{"formula": "monoclinic gallium sesquioxide", "case": "selenium dopant on an oxygen site (Se_O), 1×10²⁰ cm⁻³ neutral defects on three-coordinate oxygen sites bonded to two octahedral gallium atoms", "xc": "r2SCAN + T-matrix and Boltzmann transport", "remark": "this method missed its lab check; the longest shear waves are probably too slow", "mode-averaged phonon-defect scattering rate at 1 THz with only the interatomic force constants (IFCs) perturbed [ns⁻¹]": 0.13}
{"formula": "Cu (copper)", "sg": "Fm-3m", "case": "freestanding 3.92 nm (111) film, 19-atomic-layer-thick film", "xc": "RPBE on rescaled r2SCAN geometries", "N(EF) [states/(eV atom)]": 0.315}
{"formula": "SnCl4 on α-cristobalite SiO2(101) with 2.4 trimethylsiloxy and 2.4 OH groups per nm²", "case": "0.61 intact molecules per nm²", "xc": "r2SCAN+rVV10", "remark": "not checked against measurements; distant slab atoms move, so it may depend on the cell's size; one of several forms of this termination", "adsorption energy, negative when adsorption is favourable [eV]": -0.61}
{"formula": "the reaction SiCl3CH3* → CH3* + SiCl3* on Ni/Si-terminated NiSi(111)", "xc": "harmonic transition-state theory on RPBE//rev-vdW-DF2", "remark": "only an estimate, as no saddle converged; the reactant is unbound in this method, so this means little", "log10 of the forward rate constant in s⁻¹ at 200 °C": -4.9, "log10 of the forward rate constant in s⁻¹ at 300 °C": -2.1, "log10 of the forward rate constant in s⁻¹ at 400 °C": -0.1}